Compound	Symmetry	Case	Theory	Electronic part of the relative permittivity after widening the bandgap to that of HSE06	Static dielectric constant ε0 with a scissor correction to the HSE06 gap
LiNbIrGa	F-43m	carriers: electrons	PBEsol, with the gap widened to HSE06's	19.3	32.6
VBO4	I41/amd	carriers: holes	PBEsol, with the gap widened to HSE06's	8.0	22.8
VCoSi	F-43m	carriers: holes	PBEsol, with the gap widened to HSE06's	20.2	35.3
Zn2AlAsSe2	Cmc2_1	carriers: electrons	PBEsol, with the gap widened to HSE06's	6.6	9.4